First-principles data

Formula  Space group  System  Theory  Result
La2YAl3O9  Cmmm, no. 65  +3.6% isotropic strain within the (001) plane  GGA-PBE  first-shell La bond distance (max.) 2.832 angstrom; out-of-plane strain normal to (001) -2.393 %
La2V2O9  C2/m, no. 12  at a pressure of 10 GPa  GGA-PBEsol  first-shell La bond distance (max.) 2.603 angstrom; volume strain ε_V -6.670 %
KLaTi2O6  Amm2, no. 38  +1% isotropic strain within the (001) plane  GGA-PBEsol  first-shell La bond distance (max.) 2.780 angstrom; out-of-plane strain normal to (001) -0.657 %
orthorhombic La2TiO5  -  -2% [100] uniaxial strain  GGA-PBE  first-shell La bond distance (max.) 2.581 angstrom; ⟨ε_⊥⟩ 0.658 %
LaYCo4Au4As4  Pm, no. 6  +2% [100] uniaxial strain  GGA-PBEsol  first-shell La bond distance (max.) 3.545 angstrom; ⟨ε_⊥⟩ -0.671 %
FeB-type LaSi  Pnma  at 4 GPa  GGA-PBEsol  first-shell La bond distance (max.) 3.214 angstrom; volume strain ε_V -4.864 %
LaAsTe  Pnma, no. 62  +2.4% isotropic strain within the (001) plane  r²SCAN  first-shell La bond distance (max.) 3.349 angstrom; out-of-plane strain normal to (001) -1.653 %
RbLaCuO3  Imm2  at 6 GPa  GGA-PBEsol  first-shell La bond distance (max.) 2.670 angstrom; volume strain ε_V -5.308 %